First-principles data

## Ru(C2H5)Cp(CO)2 adsorbed on Ru(10-15) precovered with 8.9 CO per nm², lateral cell area: 1.69 nm²
rev-vdW-DF2 results
nearest-neighbor distance from adsorbate Ru to surface Ru: 2.67 angstrom
nearest surface Ru distance from adsorbate C: 2.12 angstrom
nearest surface Ru distance from adsorbate O: 2.17 angstrom
length of the longest Ru-C bond within the adsorbed species: 2.31 angstrom
longest C–C bond in the adsorbed species: 1.51 angstrom
length of the longest C-O bond within the adsorbed species: 1.27 angstrom